DFT results

## SrTaF7 (P21/m), O on F's site, site 4f at 0.19 0.08 0.64, in the growth that favours it most
r2SCAN with HSE06 band edges results
E_f(q = +2, EF = E_VBM): -1.31 eV
E_f(q = +1, EF = E_VBM): 0.31 eV
E_f(q = 0, EF = E_VBM): 1.93 eV
E_f(q = -1, EF = E_VBM): 5.67 eV

## Ag3Sn2Si3P6 (I-43m)
r²SCAN results
computed minimum vertical gap between the valence and conduction bands: 0.40 eV
computed Eg (with SOC): 0.35 eV

## monoclinic Ag₃InP₂O₈ (No. 12), (1 1 2) surface, O termination above O, O and O
r²SCAN results
surface energy: 0.57 J m⁻²

## orthorhombic ZnMg₄Ba (No. 51), (0 0 1) surface, Ba termination above 2 Mg
r²SCAN results
average surface stress (fxx + fyy)/2 (positive in tension): 0.5 N/m